DFT results

Compound, Space group, Case, Method, Result, experiment
Sr2Rh3P3, "Immm, orthorhombic", -, r2SCAN, density 6.61 g/cm³; energy above competing phases 110 meV/atom; cohesive energy 4.77 eV/atom; states at Fermi level 0.34 per eV per atom, -
PaCu2Ga2, "I4/mmm, tetragonal", -, r²SCAN-L, density 9.77 g/cm³, -
Bi2O2(SO3), "Aem2, orthorhombic", -, r²SCAN+rVV10, density 7.19 g/cm³; energy above competing phases 86 meV/atom; cohesive energy 4.20 eV/atom, -
GaTe, R-3m, -, rev-vdW-DF2, density 5.31 g/cm³; energy above competing phases 9 meV/atom, "GaTe (monoclinic, C2/m): density 5.44 g/cm³"
ZrZn2Sn, "P4/mmm, tetragonal", -, r2SCAN, density 7.80 g/cm³; energy above competing phases -5 meV/atom; states at Fermi level 0.26 per eV per atom, -
YSb3Se6, P21/m, -, r²SCAN+rVV10, density 5.56 g/cm³; energy above competing phases 12 meV/atom; cohesive energy 3.65 eV/atom, -
Ti3Ga4, "I4/mmm, tetragonal", -, r2SCAN, density 6.27 g/cm³; energy above competing phases 51 meV/atom; cohesive energy 4.09 eV/atom; states at Fermi level 0.70 per eV per atom, -
PrMn2O5, "Pbam, orthorhombic", -, r²SCAN+U, density 5.81 g/cm³; energy above competing phases -71 meV/atom, density 5.9 g/cm³ (X-ray)
KSbO2, "C2/c, monoclinic", -, r²SCAN+rVV10, density 4.42 g/cm³; cohesive energy 4.05 eV/atom, -
MgCu2-type BaPt2, -, -, r²SCAN+rVV10, density 13.98 g/cm³; energy above competing phases -81 meV/atom; cohesive energy 5.69 eV/atom; states at Fermi level 0.46 per eV per atom, -
Ag2CoO5, "C2/c, monoclinic", -, r2SCAN, density 6.44 g/cm³; energy above competing phases 283 meV/atom; cohesive energy 3.35 eV/atom; states at Fermi level 0.24 per eV per atom, -
Ru4Rh3, "P-3m1, trigonal", -, r2SCAN, density 12.44 g/cm³; energy above competing phases 10 meV/atom; cohesive energy 5.93 eV/atom; states at Fermi level 0.98 per eV per atom, -
Bi2SeS2, "R-3m, rhombohedral", -, rev-vdW-DF2, density 6.85 g/cm³; energy above competing phases 35 meV/atom, -
Mg2HgZnSe4, "I-42m, tetragonal", -, r²SCAN+rVV10, density 5.09 g/cm³; energy above competing phases 26 meV/atom; cohesive energy 3.08 eV/atom, -
PdHf14ZrO32, "P1, triclinic", -, r2SCAN, density 9.63 g/cm³; energy above competing phases 20 meV/atom; cohesive energy 7.52 eV/atom, -
CaAg3In2, P6/mmm, -, r2SCAN, density 7.31 g/cm³; energy above competing phases 63 meV/atom; cohesive energy 2.82 eV/atom; states at Fermi level 0.40 per eV per atom, -
CoW3(PO4)6, "R3, rhombohedral", -, r²SCAN+U, density 4.21 g/cm³; energy above competing phases 17 meV/atom, -
Co2AlO4, "Imma, orthorhombic", -, r2SCAN, density 5.28 g/cm³; energy above competing phases 0 meV/atom; cohesive energy 5.51 eV/atom, -
Ni2In3, P-3m1, -, r²SCAN+rVV10, density 8.84 g/cm³; cohesive energy 3.78 eV/atom; states at Fermi level 0.311 per eV per atom, -
NiB2O4, "C2/c, monoclinic", -, r²SCAN+U, density 4.46 g/cm³; energy above competing phases -3 meV/atom, -
Sc5Ge3, "P63/mcm, hexagonal", -, r²SCAN+rVV10, density 4.61 g/cm³; energy above competing phases -103 meV/atom; cohesive energy 5.10 eV/atom; states at Fermi level 0.54 per eV per atom, -
Bi2InTe4, "R-3m, rhombohedral", -, r²SCAN+rVV10, density 7.41 g/cm³; energy above competing phases 36 meV/atom; cohesive energy 2.79 eV/atom; states at Fermi level 0.52 per eV per atom, -
Sr3Hg2Tl, "Cmmm, orthorhombic", -, r2SCAN, density 7.51 g/cm³; energy above competing phases -2 meV/atom; cohesive energy 1.96 eV/atom; states at Fermi level 0.57 per eV per atom, -
Ta27N, "I4/mmm, tetragonal", spin-restricted, r2SCAN, density 16.46 g/cm³; cohesive energy 7.95 eV/atom; states at Fermi level 1.066 per eV per atom, -